Tl3Al2GaSe4Te2 (Cm) by PET-OMAD-S+D3(BJ) (machine-learned potential) -> B<sub>0</sub> 34 GPa
CaFe2Si2 (Fmmm) by DFT-r2SCAN (remark: doubtful) -> B<sub>0</sub> 101 GPa
Fe<sub>5</sub>Pt<sub>3</sub>Pd<sub>2</sub> (#123) by MACE-MPA-0 (machine-learned potential) -> B<sub>0</sub> 185 GPa
ordered AlP<sub>0.8</sub>Sb<sub>0.2</sub> (#8) by DFT-PBEsol -> B<sub>0</sub> 78 GPa
BiSb<sub>5</sub>Se<sub>6</sub>Te<sub>3</sub> (#8) by MACE-MPA-0+D3(BJ) (machine-learned potential) -> B<sub>0</sub> 38 GPa
LaScZrPt<sub>2</sub> (#22) by PET-OMat-S (machine-learned potential) -> B<sub>0</sub> 101 GPa
Mn2Fe5Al (I4/mmm) by MACE-MPA-0 (machine-learned potential) -> B<sub>0</sub> 141 GPa
RuCo<sub>2</sub>Cu<sub>2</sub>Al<sub>5</sub> (#38) by SevenNet-l3i5 (machine-learned potential) -> B<sub>0</sub> 165 GPa
CsNa<sub>2</sub>TaSeS<sub>3</sub> (#8) by DFT-PBEsol -> B<sub>0</sub> 19 GPa
Cd<sub>2</sub>Hg<sub>4</sub>Zn<sub>6</sub>Te<sub>5</sub>Se<sub>7</sub> (#5) by MACE-MPA-0 (machine-learned potential) -> B<sub>0</sub> 44 GPa
ScPdAg (#107) by DFT-PBEsol -> B<sub>0</sub> 120 GPa
Pd<sub>6</sub>AlSn<sub>2</sub> (#189) by SevenNet-0 (machine-learned potential) (remark: doubtful: it relaxed to a cell whose proportions differ from the given one's by over 8%) -> B<sub>0</sub> 138 GPa